compound & space group & method & result \\
\hline
ordered LiTa$_{0.5}$Nb$_{0.5}$O$_3$ & R3 & r2SCAN meta-GGA & mean coefficient of linear thermal expansion at 100 K 4.1 ppm/°C; mean coefficient of linear thermal expansion at 200 K 9.7 ppm/°C; mean coefficient of linear thermal expansion at room temperature 12.2 ppm/°C; mean coefficient of linear thermal expansion at 400 K 13.3 ppm/°C; mean coefficient of linear thermal expansion at 500 K 13.9 ppm/°C; mean coefficient of linear thermal expansion at 700 K 14.5 ppm/°C \\
Ba$_2$Ag$_2$NpS$_5$ (barium silver neptunium sulfide) & C2/m & r2SCAN+rVV10 & √⟨u_a²⟩ of Ag at 298 K 0.124 Å; u$_{rms}$(Ag) along b at 298 K 0.130 Å; √⟨u_c²⟩ of Ag at 298 K 0.119 Å; √⟨u_a²⟩ of Ba at 298 K 0.105 Å; u$_{rms}$(Ba) along b at 298 K 0.093 Å; √⟨u_c²⟩ of Ba at 298 K 0.123 Å \\
cubic KSF & - & r2SCAN meta-GGA & ω$_{LO}$,max 807 cm⁻¹ \\
ZrAuIn intermetallic & F-43m & r2SCAN meta-GGA & Zr-projected mean phonon frequency 166 cm⁻¹; Au-projected mean phonon frequency 111 cm⁻¹; In-projected mean phonon frequency 131 cm⁻¹ \\